A neutral vacant Si site (site 1 of 3) in trigonal TaSiC2 (space group #156) (36-atom cell, from the pure elements) was studied in GGA-PBE, where its ΔEf equals 3.35 eV. Within GGA-PBEsol, a neutral Cu vacancy (site 1 of 4) in TiCu6Al (space group Pmm2) (32-atom cell, from the pure elements) is found to have a ΔEf of 1.16 eV. Within PW91, a neutral vacant Ti site (site 1 of 2) in tetragonal BST50 (BaSrTi2O6) (space group #99) (30-atom cell, from the pure elements) (remark: doubtful: it includes the strain energy of another functional's geometry) is found to have a ΔEf of 14.57 eV. A neutral F interstitial defect in tetragonal rutile tin dioxide (24-atom cell, Sn-rich) was studied in r²SCAN, where its ΔEf equals 1.30 eV.